DFT results

When Co6Ga5Ge (No. 65) is calculated with r2SCAN, the volume is 11.7 Å^3/atom.